When CuZr2N3 (space group R3m) is calculated with r2SCAN meta-GGA, the magnetization M is 0.00 μB per atom. When Cu2FeO7Sc3 (space group R3m) is calculated with r2SCAN+U, the magnetization M is 0.00 μB per atom.